Calculated properties

compound; symmetry; functional; calculated difference between the lowest direct gap and the fundamental band gap in mBJ [eV]
orthorhombic RbGdCdSe3; No. 63; mBJ; 0.00
tetragonal Mg2HgCdSe4; No. 121; mBJ; 0.00